First-principles data

WC run on TaNb3As2Bi2 (Pmm2), +3% uniaxial strain along [001] finished: volume = 20.4 Å³/atom
PET-OMat-S (machine-learned potential) run on TiNbAlC (P3̄m1), +1.2% uniaxial strain along [1-100] finished: volume = 14.5 Å³/atom